Calculated properties

When unstrained Mg2GeSe4 (orthorhombic, Pnma) is measured, the band gap is 2.02 eV (single crystal). According to HSE06 hybrid DFT, Mg2GeSe4 [Fd-3m] (+0.75% biaxial strain in the (001) plane) has a theoretical energy band gap of 0.2 eV.
At the WC level, PtCu6In [P-6m2] shows a theoretical energy band gap of 0.0 eV.
According to rVV10, C38H40Cl6N6O2S2 [P-1] (at p = 0.5 GPa) has a theoretical energy band gap of 0.6 eV.
According to DFT-LDA, HgCN2 [P21/c] has a theoretical energy band gap of 1.9 eV.
At the DFT-LDA level, Cs2InH5 [P4/mmm] shows a theoretical energy band gap of 1.2 eV.
At the HSE06 hybrid DFT level, Cu4Ge2TeSSe4 [Cm] (biaxially strained by -3% in the (010) plane, cell otherwise fixed) shows a theoretical energy band gap of 1.0 eV.
At the DFT-LDA level, La4CoPdN4 [Cmmm] shows a theoretical energy band gap of 0.0 eV.
According to r2SCAN meta-GGA, thortveitite-type Sc2Ge2O7 [C2/m] (at p = 3 GPa) has a theoretical energy band gap of 5.2 eV.